Computed values

rock salt TiC, Ce<sub>Ti</sub>, 1 out of 16 by SCAN -> N(E) within ~0.4 eV of E<sub>F</sub> 0.169 states/eV per atom
Zr3VO (space group Cmcm) by DFT-r2SCAN -> N(E) within ~0.4 eV of E<sub>F</sub> 0.647 states/eV per atom, spin polarization near the Fermi level -14.11 %, largest single-site spin moment (m<sub>max</sub>) 1.969 μ_B
Ca<sub>2</sub>Mg<sub>3</sub>Y (space group P4/mmm) by HSE12 -> N(E) within ~0.4 eV of E<sub>F</sub> 0.678 states/eV per atom
Sc<sub>2</sub>Ru<sub>4</sub>GaAl (space group P4/mmm), Sn<sub>Ga</sub>, 1 out of 4 by DFT-HSE06 -> N(E) within ~0.4 eV of E<sub>F</sub> 0.722 states/eV per atom